Computed values

According to HSE06+SOC, Sr2MgSbAs in Cmc21 has a thermoelectric power of the undoped crystal at 600 K of -401 μV/K.

At the r²SCAN level, Sr2Pd3AlGe4 in P-4m2, #115 shows an elastic tensor component C44 of 26.6 GPa.

According to HSEsol, alpha-Li2IrO3 in C2/m, #12 (remark: in its own antiferromagnetic order) has a magnetization M of 0.0 μ_B/atom.

At the r²SCAN level, LaNb4S8 in C2/m, #12 shows an E_above_hull of 98 meV per atom, a cohesive energy (E_coh) of 5.57 eV atom⁻¹ and a D_calc of 4.40 g/cm³.

According to r²SCAN, the 193Ir Mössbauer spectrum of AlRuIrO6 in P-31c, #163 has a nuclear quadrupole splitting of Ir of 3.49 mm/s, a V_zz(Ir) of 22.6 ×10²¹ V/m² and an asymmetry parameter η of the Ir EFG tensor of 0.00.

At the r²SCAN+rVV10 level, the 197Au Mössbauer spectrum of Ag2AuSiSe4 in I-42m shows a nuclear quadrupole splitting of Au of 1.22 mm/s, a V_zz(Au) of 11.5 ×10²¹ V/m² and an asymmetry parameter η of the Au EFG tensor of 0.00.

According to GW (G0W0@r²SCAN), marcasite FeTe2 in Pnnm, #58 has a calculated E_g^dir of 1.11 eV, a quasiparticle weight at the valence band maximum of 0.75, a CBM quasiparticle weight Z of 0.67, a calculated E_g^SOC of 0.60 eV and a calculated lowest direct bandgap including spin-orbit interaction of 1.16 eV. When FeTe2 (Pnnm) is measured, the band gap is 0.92 eV (thermal gap).

At the r²SCAN+SOC level, Fe2RhPt in P4/mmm shows an orbital magnetic moment of iron with spins along the a axis of 0.057 μB.

At the r²SCAN+rVV10 level, Cs2Ag2HgCl6 in R-3m shows a V_zz(Hg) of -3.28 ×10²¹ V/m², an asymmetry parameter η of the Hg EFG tensor of 0.00, an abs(C_Q) for Hg of 30.7 MHz and a highest ν_NQR(Hg) of 15.3 MHz.

According to r²SCAN, WNi8Ir2 in P-1, #2 has a V_zz(W) of -1.04 ×10²¹ V/m², a V_zz(Ir) of 2.00 ×10²¹ V/m², an asymmetry parameter η of the Ir EFG tensor of 0.83, an abs(C_Q) for Ir of 39.4 MHz and a highest ν_NQR(Ir) of 21.8 MHz.

At the r²SCAN+rVV10 with HSE06 band edges level, a ZrTe(10-10) (P-6m2)/Bi2SiO5(100) (Cmc21) stack (remark: this method failed a lab check: a barrier's change between two metals on one substrate) shows an n-type Schottky barrier of 0.78 eV.

At the r²SCAN with HSE06 band edges level, a vanadium-on-Sr substitution in Ba2SrSeO6 in Fm-3m, #225 (remark: further charges may be stable) shows a transition level ε(+/-) measured from the VBM of 3.05 eV and a transition level ε(+/-) measured down from the CBM of 1.51 eV.

According to r²SCAN+rVV10, MoB2(10-14) (R-3m) on a TaN(10-10) (P-62m) substrate has a W_sep of 3.34 J/m2, a closest atomic contact across the interface of 1.59 angstrom and a contact potential difference Φ(MoB2) − Φ(TaN) of 0.29 eV.

At the r²SCAN level, Sc3Ag2Au in P4/mmm, #123 shows a V_zz(Au) of -6.38 ×10²¹ V/m², an asymmetry parameter η of the Au EFG tensor of 0.00, an abs(C_Q) for Au of 84.3 MHz and a highest ν_NQR(Au) of 42.2 MHz.

At the HSE06+SOC level, hole transport in alpha-KHF2 in I4/mcm, #140 (remark: The holes are so heavy that they may hop rather than move in bands, which the calculation assumes) shows a Seebeck coefficient S at T = 600 K and doping concentration 1e+18 cm⁻³ of 917 μV/K, a Seebeck coefficient S at T = 600 K and doping concentration 1e+19 cm⁻³ of 719 μV/K, a Seebeck coefficient S at T = 600 K and doping concentration 1e+20 cm⁻³ of 520 μV/K and a Seebeck coefficient S at T = 600 K and doping concentration 1e+21 cm⁻³ of 321 μV/K.

According to r²SCAN, V6FeIr in Amm2, #38 has a V_zz(Ir) of -9.09 ×10²¹ V/m², an asymmetry parameter η of the Ir EFG tensor of 0.17, an abs(C_Q) for Ir of 179 MHz and a highest ν_NQR(Ir) of 90.0 MHz.